{"formula": "BiMg2AlO6", "sg": "R3", "xc": "r²SCAN", "remark": "signs depend on the cell's orientation", "ionic contribution to the clamped EO tensor element r13 [pm/V]": 3.42, "ionic contribution to the clamped EO tensor element r22 [pm/V]": 0.01, "ionic contribution to the clamped EO tensor element r11 [pm/V]": -0.09, "ionic contribution to the clamped EO tensor element r51 [pm/V]": 0.25, "ionic contribution to the clamped EO tensor element r33 [pm/V]": 2.11, "ionic contribution to the clamped EO tensor element r41 [pm/V]": 0.03}